DFT results

1. NiCuSb2 [P-3m1, No. 164]: r2SCAN density of states within about 0.2 eV of the Fermi level 0.357 states/eV per atom, mean Fermi velocity 7.717 10⁵ m/s
2. Zr2NbN3 [P-3m1, No. 164], (10-10) slab, 5.6 Å thin film: PBEsol density of states within about 0.2 eV of the Fermi level 0.636 states/eV per atom
3. HfZrSi2, film, in (100) orientation,, around 11 Å in thickness, indices relative to the ordered structure's axes, outermost Zr exchanged for Sc: r2SCAN density of states within about 0.2 eV of the Fermi level 0.410 states/eV per atom
4. face-centered cubic Cu, (110) slab, 8.7 Å thin film: LDA density of states within about 0.2 eV of the Fermi level 0.278 states/eV per atom
5. Mn2SiGe [P21, No. 4]: r2SCAN density of states within about 0.2 eV of the Fermi level 0.298 states/eV per atom, spin polarisation near the Fermi level -47.17 %, largest spin moment on one atom 2.286 μB
6. dhcp Al [P63/mmc], (0001) surface, 7.1 Å film: PBE density of states within about 0.2 eV of the Fermi level 0.387 states/eV per atom
7. WMo3Se2Te6 [Pm, No. 6], nanosheet, 1 monolayer: r2SCAN density of states within about 0.2 eV of the Fermi level 0.205 states/eV per atom
8. ReCoB, film, in (100) orientation,, around 8 Å in thickness: PW91 density of states within about 0.2 eV of the Fermi level 0.840 states/eV per atom
9. Cs, film, in (110) orientation,, t ≈ 8 Å, outermost Cs atoms replaced with Ba: PBE density of states within about 0.2 eV of the Fermi level 1.922 states/eV per atom
10. Ru4Co3 [R-3m], (11-20) surface, 3.9 Å film: PBEsol density of states within about 0.2 eV of the Fermi level 1.710 states/eV per atom, spin polarisation near the Fermi level -21.97 %, largest spin moment on one atom 1.510 μB
11. NaCl-type LaSe, (110) slab, 12.8 Å thin film: r²SCAN+D3(BJ) density of states within about 0.2 eV of the Fermi level 0.588 states/eV per atom
12. RuCuAl4 [P4/nmm], (100) surface, 10.3 Å film: PBE density of states within about 0.2 eV of the Fermi level 0.461 states/eV per atom